First-principles data

Mg2PtO4 (space group Imma) was studied in r²SCAN+rVV10, where its magnetization M equals 0.00 μ_B/atom.
rocksalt zirconium monoarsenide was studied in r2SCAN, where its ΔE$_{f}$ equals -1.27 eV/atom.